{"formula": "wurtzite-structure Zn0.67Mg0.33O with 4.17% cation-site occupancy by aluminum and 2.08% charge-compensating metal-site vacancies", "case": "stress-free, one quasi-random Zn29Mg16Al2O48 cell, lowest unconstrained path found for polarization reversal in 48 formula units", "xc": "r2SCAN+rVV10", "remark": "not checked against measurements", "ferroelectric switching energy barrier [meV per formula unit]": 34.4}
{"formula": "polar orthorhombic (Pca21) HfO2 with La on 6.25% of the cation sites, compensating vacancies on 1.56% of the O sites and uncompensated vacancies on 1.56% of the O sites", "case": "stress-free, one quasi-random Hf30La2O62 cell, uniform polarization reversal with the polar and spacer layers swapping roles", "xc": "HSE06 on r2SCAN+rVV10 geometries", "remark": "not checked against measurements; an electronic state is unsure", "ferroelectric switching energy barrier [meV per formula unit]": 71.4}
{"formula": "polar orthorhombic (Pca21) Hf0.5Zr0.5O2 with La on 6.25% of the cation sites and Ta on 6.25% of the cation sites", "case": "(001) film at +2% biaxial strain, one quasi-random Hf14Zr14La2Ta2O64 cell, uniform polarization reversal with oxygen crossing the cation planes, through Pbcm", "xc": "DFT (r2SCAN)", "remark": "not checked against measurements", "ferroelectric switching energy barrier [meV per formula unit]": 172.8, "energy of the switched state relative to the initial state, with the dopant sites unchanged [meV per formula unit]": 1.0, "Ps = ΔP/2 along the c axis [μC/cm2]": 76.4}
{"formula": "polar orthorhombic (Pca21) ZrO2 with Y on 6.25% of the cation sites and Mo on 3.12% of the cation sites", "case": "stress-free, one quasi-random Zr29Y2MoO64 cell, uniform polarization reversal with oxygen crossing the cation planes, through Pbcm", "xc": "DFT (LDA)", "remark": "not checked against measurements", "ferroelectric switching energy barrier [meV per formula unit]": 127.4, "energy of the switched state relative to the initial state, with the dopant sites unchanged [meV per formula unit]": 1.0, "Ps = ΔP/2 along the c axis [μC/cm2]": 66.3}
{"formula": "magnesium- and hafnium-codoped wurtzite Al0.75Sc0.25N, with 4.17% and 4.17% of cation sites occupied, respectively", "case": "stress-free, one quasi-random Al32Sc12Hf2Mg2N48 cell, uniform polarization reversal through the layered hexagonal structure", "xc": "DFT (LDA)", "remark": "not checked against measurements", "ferroelectric switching energy barrier [meV per formula unit]": 53.7, "energy of the switched state relative to the initial state, with the dopant sites unchanged [meV per formula unit]": 10.9, "Ps = ΔP/2 along the c axis [μC/cm2]": 110.3}
{"formula": "polar orthorhombic (Pca21) ZrO2 with Ce on 12.5% of the cation sites", "case": "(111) film at -2% biaxial strain, one quasi-random Zr28Ce4O64 cell, uniform polarization reversal through the tetragonal structure", "xc": "DFT (PBEsol)", "remark": "not checked against measurements", "ferroelectric switching energy barrier [meV per formula unit]": 21.1, "energy of the switched state relative to the initial state, with the dopant sites unchanged [meV per formula unit]": 9.9, "Ps = ΔP/2 along the c axis [μC/cm2]": 50.6}
{"formula": "polar orthorhombic (Pca21) HfO2 with Gd on 6.25% of the cation sites and compensating vacancies on 1.56% of the O sites", "case": "(001) film at -3% biaxial strain, one quasi-random Hf30Gd2O63 cell, lowest unconstrained path found for polarization reversal in 32 formula units", "xc": "DFT (LDA)", "remark": "not checked against measurements; the path passes a structure below both polar states", "ferroelectric switching energy barrier [meV per formula unit]": 26.2}
{"formula": "wurtzite AlN with Mg on 16.7% of the cation sites and Si on 16.7% of the cation sites", "case": "(0001) film at +3% biaxial strain, one quasi-random Al32Mg8Si8N48 cell, uniform polarization reversal through the layered hexagonal structure", "xc": "HSE06 on r2SCAN+rVV10 geometries", "remark": "not checked against measurements", "ferroelectric switching energy barrier [meV per formula unit]": 236.5}
{"formula": "polar orthorhombic (Pca21) HfO2 with Y on 3.12% of the cation sites and H on 1.56% of the anion sites", "case": "stress-free, one quasi-random Hf31YO63H cell, uniform polarization reversal with the polar and spacer layers swapping roles", "xc": "DFT (PBEsol)", "remark": "not checked against measurements; another path to the same state is lower", "ferroelectric switching energy barrier [meV per formula unit]": 93.0}
{"formula": "Sn-substituted Pca2₁ Hf0.5Zr0.5O2, 6.25% of cation sites", "case": "(001) film at -2% biaxial strain, one quasi-random Hf15Zr15Sn2O64 cell, uniform polarization reversal with the polar and spacer layers swapping roles", "xc": "DFT (PBEsol)", "remark": "not checked against measurements", "ferroelectric switching energy barrier [meV per formula unit]": 60.9, "energy of the switched state relative to the initial state, with the dopant sites unchanged [meV per formula unit]": 0.1, "Ps = ΔP/2 along the c axis [μC/cm2]": 59.5}
{"formula": "Pca2₁ ZrO2 with 3.12% Zn on cation sites, compensated by vacancies on 1.56% of O sites", "case": "(001) film at 0% biaxial strain, one quasi-random Zr31ZnO63 cell, lowest unconstrained path found for polarization reversal in 32 formula units", "xc": "DFT (PBEsol)", "remark": "not checked against measurements", "ferroelectric switching energy barrier [meV per formula unit]": 26.4}
{"formula": "polar orthorhombic (Pca21) HfO2 with Si on 3.12% of the cation sites and Ce on 3.12% of the cation sites", "case": "stress-free, one quasi-random Hf30SiCeO64 cell, lowest unconstrained path found for polarization reversal in 32 formula units", "xc": "r2SCAN+rVV10", "remark": "not checked against measurements; the saddle is unconfirmed", "ferroelectric switching energy barrier [meV per formula unit]": 25.8}